When N_C in Y5C (space group R-3m) (sublattice concentration 1/4) is calculated with hybrid DFT (HSE06), the substitution energy is -2.40 eV.
We ran hybrid DFT (HSE06) on F_O (next to 2 Bi and 1 In) in InBiO4 (space group P2/c) (sublattice concentration 1/16) (remark: doubtful: it includes the strain energy of another functional's geometry) and found that its substitution energy is -1.52 eV.
We ran DFT (PBEsol) on Ni_Fe in ScFeC2 (space group P4/nmm) (sublattice concentration 1/8) and found that its substitution energy is -0.22 eV.
When Ca_La in LaPd5P (space group P4/mmm) (sublattice concentration 1/4) is calculated with DFT (PBEsol), the substitution energy is 0.23 eV.
We ran DFT (r2SCAN) on Ca_Ba in BaNb4O6 (space group P4/mmm) (sublattice concentration 1/4) and found that its substitution energy is 1.00 eV.
We ran PET-OMat-S (machine-learned potential) on Se_S in Ag2CuSbS4 (space group I-42m) (sublattice concentration 1/16) and found that its substitution energy is 0.06 eV.
We ran DFT (r2SCAN) on Zn_Si in CrB-type ZrSi (sublattice concentration 1/12) and found that its substitution energy is 0.77 eV.
When As substituting for Sn in antiperovskite Sr3SnO (space group Pm-3m) (1 in 7) is calculated with rev-vdW-DF2 (remark: doubtful: it includes the strain energy of another functional's geometry), the substitution energy is -0.05 eV.
We ran DFT (r2SCAN) on Na substituting for Ti in baddeleyite-type TiO2 (space group P21/c) (1 in 8) and found that its substitution energy is 10.29 eV.
When Au_Rh in IrRhNi2 (space group I-4m2) (sublattice concentration 1/9) is calculated with hybrid DFT (HSE06) (remark: doubtful: it includes the strain energy of another functional's geometry), the substitution energy is 1.26 eV.
When S_O (next to 1 Al) in Ca3Al2O6 (space group I4/mmm) (sublattice concentration 1/30) is calculated with r2SCAN+D3(BJ)-ATM, the substitution energy is 3.27 eV.
We ran MS-PBEl on Ir substituting for Co in C15 TaCo2 (space group Fd-3m) (1 in 16) (remark: doubtful: it includes the strain energy of another functional's geometry) and found that its substitution energy is -0.47 eV.